According to r2SCAN+rVV10, initially bare 4H-SiC(11-20), after adsorbing 3.7 F per nm² (1.07 nm² cell) (remark: from a provisional projection) has an initial-state average ICOHP of the back bonds to C left unbroken, for surface Si that gains 1 added F neighbours of -8.46 eV and an avg. ICOHP (Si–C back bonds, intact), after modification, surface Si bound to 1 added F of -7.66 eV.